DFT results

According to r2SCAN, C diffusion along the coincidence interface of Ir(111) with Ta-terminated WC-type TaN(0001) (matched at 16:13 surface cells, rotated by 13.9°, TaN strained by 2.7% and 2.7%) (remark: this method missed its lab check; an idealized interface) has a carbon interstitial migration energy in the [-101] direction of 2.75 eV and a carbon interstitial migration energy in the [1-21] direction of 2.75 eV.